Simulation summary

At the r2SCAN+rVV10 with HSE06 band edges level, cubic ZrMo<sub>2</sub>(100) deposited on hexagonal ZnO(11-20) (remark: this method failed a lab check: a barrier's change between two metals on one substrate) shows a barrier height Φ<sub>Bn</sub> of -0.02 eV and a barrier height Φ<sub>Bp</sub> of 2.54 eV.
According to r2SCAN+rVV10, a V(110) coating on LaInO<sub>3</sub>(100) (remark: this method failed its lab check) has a work of separation of 3.52 J/m2, a work of adhesion (capped at twice the metal surface energy) of 3.52 J/m2 and a contact angle θ of 78 °.